Computed values

Formula	Symmetry	System	Theory	E_form [eV/atom]
YPd2In2	P21/m	-	r2SCAN meta-GGA	-0.7
Ti2CdC	P63/mmc	-	r2SCAN meta-GGA	-0.6
In	Fm-3m	NM calculation	r2SCAN+rVV10	0.0
Ba2Mg15Al2	R-3m	-	r2SCAN+rVV10	-0.1